[harmonic transition-state theory on rev-vdW-DF2] the reaction BH3* → BH2* + H* on Mo(321) precovered with 7.2 Br per nm², 1.11 nm² cell (remark: this method missed its lab check on clean surfaces' barriers; any barrier to entering the layer is left out): log₁₀ of the reaction probability per gas-surface collision at 300 °C, without blocking by the layer = 0.0
[harmonic transition-state theory on r²SCAN+rVV10//rev-vdW-DF2] BH3* → BH2* + H* on Ir(111) precovered with 7.8 Cl/nm², 1.03 nm² cell (remark: the same calculation in rev-vdW-DF2 missed its lab check on clean surfaces' barriers; the search may have missed a lower arrangement of the layer; any barrier to entering the layer is left out; the saddle is mainly another motion than the bond's breaking; further bonds break past the saddle): log₁₀ of the reaction probability per gas-surface collision at 300 °C, without blocking by the layer = 0.0
[harmonic transition-state theory on rev-vdW-DF2] reaction Ru(C6H6)(chd)* → Ru(chd)* + C6H6* on Ru(10-15) precovered with 11.8 H per nm², 1.69 nm² cell, chd: 1,3-cyclohexadiene (remark: this method missed its lab check on clean surfaces' barriers; may be too fast, as any rise to the separated fragments isn't counted): log₁₀ of the reaction probability per gas-surface collision at 300 °C, without blocking by the layer = 0.0
[harmonic transition-state theory on rev-vdW-DF2] the reaction HCOOH* → HCO* + OH* on Rh(111) precovered with 1.9 acac per nm², 1.57 nm² cell, acac: acetylacetonate (remark: this method missed its lab check on clean surfaces' barriers; any barrier to entering the layer is left out): log₁₀ of the reaction probability per gas-surface collision at 300 °C, without blocking by the layer = -1.0